| formula | theory | result |
|---|---|---|
| the gas-phase protolysis PtH2F4 + H2 → PtH3F3 + HF | ωB97X-D3(BJ) | length of the first reactant's platinum–fluorine bond undergoing reaction 2.10 Å; Mayer bond index for the Pt-F bond that reacts in the first reactant 0.38; Hirshfeld atomic charge on platinum in reactant 1 0.69 e; length of the reacting H–H bond in the second reactant 0.76 Å; Mayer bond order of the reacting H–H bond in the second reactant 1.00 |
| PtF6 + N2H4 → Pt(NH2NH)F5 + HF (gas-phase protonolysis) | ωB97X-D3(BJ) | length of the first reactant's platinum–fluorine bond undergoing reaction 1.82 Å; Mayer bond index for the Pt-F bond that reacts in the first reactant 0.93; Hirshfeld atomic charge on platinum in reactant 1 1.05 e; length of the hydrogen–nitrogen bond that reacts in the second reactant 1.02 Å; H–N Mayer bond order in the second reactant (reacting bond) 0.99 |